Relaxed structures from a DFT study of the reaction O-H* + Hf(NMe2)4 → O-Hf(NMe2)3* + HNMe2 (first ligand exchange) on hydroxylated monoclinic HfO2(-111), with 2.3 terminal OH, 2.3 bridging OH and 2.3 H2O per nm²

They can include metastable forms, forms that only their symmetry keeps from distorting, and reference structures, such as a clean host or a free molecule. Many lattices were held, and may come from another functional. Learned potentials proposed many of the starting structures, and made any amorphous part.

A slab (6 C, 41 H, 37 Hf, 3 N and 84 O atoms), relaxed in r2SCAN+rVV10 with the first 54 atoms held:
171
Lattice="11.8704 0 0 -4.9449 11.0328 0 0 0 30" pbc="T T F"
H 5.781 0.335 6.001
H 0.175 4.016 6.002
H 6.436 7.677 6
H 2.74 1.61 6.149
H 3.403 8.965 6.148
O 3.085 2.509 6.249
H 2.27 3.106 6.204
H 9.008 5.277 6.155
H 8.532 6.772 6.204
O 3.746 9.864 6.249
H 2.93 10.46 6.204
O -2.521 6.178 6.25
O 6.57 0.337 6.549
O 7.226 7.679 6.548
O 0.964 4.016 6.55
H 7.351 2.435 6.778
H 1.745 6.111 6.779
H -3.86 9.795 6.774
O 7.866 3.129 7.224
O 2.26 6.805 7.224
O -3.345 10.486 7.223
O 10.631 0.476 7.784
O 5.026 4.154 7.785
O -0.58 7.831 7.784
O 4.208 0.469 7.934
O -1.398 4.146 7.936
O 4.867 7.824 7.936
Hf 9.511 2.274 8.338
Hf 3.906 5.952 8.338
Hf -1.699 9.63 8.337
Hf 3.778 2.548 8.42
Hf -1.828 6.225 8.42
Hf 4.438 9.903 8.42
O 8.237 0.675 8.486
O 2.632 4.353 8.487
O -2.974 8.031 8.483
Hf 6.253 0.118 8.598
O 1.75 1.951 8.561
Hf 0.649 3.796 8.598
O 8.016 5.628 8.565
Hf 6.913 7.473 8.598
O 2.41 9.307 8.561
Hf 0.501 0.396 8.9
Hf 6.766 4.074 8.9
Hf 1.161 7.751 8.899
O 5.815 2.093 9.198
O 0.21 5.771 9.199
O 6.476 9.449 9.198
O -0.583 2.231 9.48
O 5.682 5.909 9.48
O 0.077 9.586 9.479
O 8.479 3.11 9.806
O 2.873 6.789 9.806
O -2.731 10.466 9.805
O 3.735 2.852 10.451
O -1.866 6.532 10.459
O 4.401 10.189 10.453
O 6.619 0.148 10.833
O 1.015 3.85 10.836
O 7.268 7.519 10.842
O 0.208 0.292 11.022
O 6.47 3.981 11.024
O 0.867 7.64 11.022
Hf 5.461 1.995 11.346
Hf -0.143 5.678 11.359
Hf 6.127 9.345 11.352
O 4.209 0.408 11.597
Hf -0.264 2.298 11.606
O -1.401 4.097 11.587
O 4.863 7.767 11.631
Hf 0.394 9.64 11.607
Hf 5.992 5.986 11.669
O 9.65 1.684 11.811
Hf 8.506 3.493 11.792
O 4.04 5.361 11.826
Hf 2.908 7.147 11.825
O -1.569 9.041 11.797
Hf -2.7 10.839 11.806
Hf 8.395 0.1 12.019
Hf 2.788 3.778 12.037
Hf -2.823 7.464 12.037
O 1.78 1.814 12.387
O 8.031 5.498 12.382
O 2.436 9.136 12.402
O 7.237 1.944 12.536
O 1.628 5.617 12.595
O -3.978 9.286 12.571
O 4.505 2.914 12.91
O -1.1 6.621 12.936
O 5.175 10.264 12.926
O -0.229 2.68 13.605
O 0.4 9.954 13.62
O 6.005 6.325 13.709
O 8.83 3.557 13.907
O -2.365 10.886 13.923
O 3.24 7.182 14.034
O 8.027 0.023 14.126
O 2.471 3.691 14.202
O -3.188 7.358 14.206
Hf 1.476 1.707 14.499
Hf 7.731 5.363 14.479
Hf 2.123 9.063 14.511
O 0.226 0.159 14.71
O 5.6 1.376 14.818
Hf 7.586 1.964 14.75
O 6.501 3.786 14.804
O -0.008 5.097 14.843
Hf 1.966 5.623 14.848
Hf -3.595 9.344 14.8
O 0.905 7.479 14.925
Hf 5.14 10.651 14.933
Hf 4.483 3.156 14.958
Hf -1.146 6.902 14.968
Hf -1.285 3.52 15.062
O 6.306 8.793 15.055
Hf -0.616 10.837 15.089
Hf 4.96 7.305 15.256
O 9.624 1.654 15.42
O -1.555 8.951 15.461
O 3.883 9.117 15.549
O 3.208 1.583 15.616
O 9.478 5.298 15.619
O 4.087 5.239 15.677
O 0.353 2.641 16.17
O 6.656 6.15 16.246
O 1.064 10.041 16.175
H 0.855 3.366 16.606
H 1.576 10.784 16.561
O 7.262 1.571 16.78
O 1.537 5.183 16.839
H 7.235 6.713 16.777
O -3.777 9.548 16.852
O 5.125 3.131 17.01
H 11.138 0.815 17.05
H 5.915 2.535 17.134
O 5.906 10.919 17.076
H 0.271 6.145 17.177
O -0.502 6.808 17.162
H 2.476 7.283 17.18
H 6.767 10.388 17.152
H 8.055 1.576 17.326
H -0.092 7.671 17.32
H -2.974 9.522 17.378
H 2.228 5.149 17.536
N 4.574 7.259 17.537
Hf 5.08 5.071 17.659
H 3.141 8.801 17.783
C 3.214 7.711 17.862
H 2.888 2.792 18.053
H 6.531 7.941 18.095
H 8.156 6.385 18.342
H 5.248 9.125 18.284
C 5.483 8.06 18.378
H 8.79 4.772 18.663
N 3.513 4.606 18.938
N 6.692 4.962 18.937
H 2.917 7.419 18.877
C 2.804 3.335 18.996
C 8.03 5.506 18.981
H 1.735 3.485 19.218
H 5.394 7.789 19.44
H 3.21 2.688 19.793
H 7.325 3.108 19.758
H 5.591 3.433 19.905
C 6.579 3.902 19.932
H 8.294 5.823 20.003
C 3.375 5.305 20.204
H 4.014 6.193 20.24
H 2.338 5.626 20.392
H 6.744 4.286 20.952
H 3.672 4.657 21.044

A slab (6 C, 41 H, 37 Hf, 3 N and 84 O atoms), relaxed in r2SCAN+rVV10 with the first 54 atoms held:
171
Lattice="11.8704 0 0 -4.9449 11.0328 0 0 0 30" pbc="T T F"
H 5.781 0.335 6.001
H 0.175 4.016 6.002
H 6.436 7.677 6
H 2.74 1.61 6.149
H 3.403 8.965 6.148
O 3.085 2.509 6.249
H 2.27 3.106 6.204
H 9.008 5.277 6.155
H 8.532 6.772 6.204
O 3.746 9.864 6.249
H 2.93 10.46 6.204
O -2.521 6.178 6.25
O 6.57 0.337 6.549
O 7.226 7.679 6.548
O 0.964 4.016 6.55
H 7.351 2.435 6.778
H 1.745 6.111 6.779
H -3.86 9.795 6.774
O 7.866 3.129 7.224
O 2.26 6.805 7.224
O -3.345 10.486 7.223
O 10.631 0.476 7.784
O 5.026 4.154 7.785
O -0.58 7.831 7.784
O 4.208 0.469 7.934
O -1.398 4.146 7.936
O 4.867 7.824 7.936
Hf 9.511 2.274 8.338
Hf 3.906 5.952 8.338
Hf -1.699 9.63 8.337
Hf 3.778 2.548 8.42
Hf -1.828 6.225 8.42
Hf 4.438 9.903 8.42
O 8.237 0.675 8.486
O 2.632 4.353 8.487
O -2.974 8.031 8.483
Hf 6.253 0.118 8.598
O 1.75 1.951 8.561
Hf 0.649 3.796 8.598
O 8.016 5.628 8.565
Hf 6.913 7.473 8.598
O 2.41 9.307 8.561
Hf 0.501 0.396 8.9
Hf 6.766 4.074 8.9
Hf 1.161 7.751 8.899
O 5.815 2.093 9.198
O 0.21 5.771 9.199
O 6.476 9.449 9.198
O -0.583 2.231 9.48
O 5.682 5.909 9.48
O 0.077 9.586 9.479
O 8.479 3.11 9.806
O 2.873 6.789 9.806
O -2.731 10.466 9.805
O -1.866 6.513 10.447
O 4.398 10.185 10.45
O 3.738 2.843 10.47
O 6.613 0.16 10.839
O 1.015 3.846 10.841
O 7.266 7.521 10.833
O 0.208 0.292 11.02
O 6.464 3.963 11.022
O 0.865 7.636 11.026
Hf -0.136 5.669 11.35
Hf 6.121 9.348 11.341
Hf 5.462 1.994 11.367
O 4.209 0.411 11.606
Hf -0.27 2.296 11.592
O -1.413 4.096 11.62
Hf 5.994 5.97 11.645
O 4.873 7.763 11.647
Hf 0.391 9.641 11.64
O 9.633 1.691 11.811
Hf 8.488 3.485 11.81
O 4.035 5.351 11.788
Hf 2.912 7.149 11.822
O -1.571 9.036 11.797
Hf -2.687 10.84 11.805
Hf 8.381 0.105 12.017
Hf -2.824 7.444 12.01
Hf 2.805 3.773 12.053
O 1.783 1.811 12.38
O 8.025 5.491 12.367
O 2.438 9.139 12.385
O 7.207 1.94 12.59
O 1.639 5.61 12.589
O -3.975 9.291 12.562
O -1.1 6.611 12.901
O 5.179 10.281 12.907
O 4.547 2.934 12.98
O -0.237 2.667 13.58
O 0.402 9.972 13.648
O 5.946 6.2 13.678
O -2.36 10.895 13.938
O 8.679 3.549 13.964
O 3.256 7.175 14.016
O 8.035 0.007 14.108
O -3.218 7.323 14.145
O 2.459 3.685 14.214
Hf 1.45 1.703 14.472
Hf 7.711 5.411 14.525
Hf 2.124 9.056 14.509
O 0.233 0.146 14.738
Hf -3.592 9.331 14.719
Hf 7.577 1.903 14.85
O 0.004 5.074 14.796
Hf 1.965 5.638 14.804
Hf -1.147 6.883 14.921
O 0.9 7.461 14.868
O 6.303 8.81 14.948
Hf 5.127 10.635 14.908
O 5.59 1.388 14.984
Hf -1.311 3.525 15.013
Hf 4.42 3.11 15.059
Hf 5.015 7.31 15.217
Hf -0.634 10.796 15.218
O 9.676 1.658 15.345
O -1.588 8.88 15.32
O 6.507 3.807 15.441
O 3.155 1.599 15.598
O -2.363 5.292 15.592
O 3.898 9.091 15.574
O 4.065 5.224 15.692
O 6.784 6.333 16.093
O 1.116 9.947 16.148
O 0.298 2.652 16.16
H 0.776 3.391 16.585
H 1.685 10.662 16.555
O 7.585 1.008 16.703
O 1.443 5.293 16.822
O -3.729 9.623 16.856
H 11.108 0.831 17.005
H 8.446 0.901 17.118
O -0.564 6.931 17.127
H 6.738 10.413 17.109
O 5.873 10.936 17.068
Hf 5.653 5.076 17.181
H 0.218 6.289 17.16
H 2.645 7.182 17.185
H -0.186 7.817 17.245
H -2.349 10.17 17.238
H -3.781 8.777 17.319
O -1.421 10.603 17.33
N 4.624 3.148 17.421
H 2.56 3.596 17.432
H 2.135 5.385 17.482
N 4.746 7.083 17.517
H 3.356 0.454 17.683
H 8.251 4.766 17.815
H 6.532 2.367 17.923
C 3.389 7.435 17.941
H 5.244 1.202 18.053
C 3.324 3.168 18.073
H 6.694 7.64 18.133
H 3.306 8.518 18.088
C 5.488 2.265 18.204
H 5.48 8.954 18.2
H 2.977 2.152 18.325
C 5.655 7.884 18.356
C 7.95 4.777 18.876
H 3.104 6.945 18.887
H 3.336 3.718 19.033
N 6.525 5.007 19.021
H 5.392 2.484 19.277
H 8.263 3.814 19.313
H 8.549 5.575 19.347
H 5.49 7.667 19.42
C 6.111 5.076 20.394
H 5.036 5.276 20.465
H 6.311 4.137 20.937
H 6.635 5.878 20.942
